Simulation summary

## InAlS3 (space group Cmc2_1, orthorhombic)
r2SCAN and r2SCAN+rVV10 results
static ε_r: 11.3

## CoTeO3 (space group Pnma, orthorhombic)
r2SCAN+U and HSE06 results
static ε_r: 16.2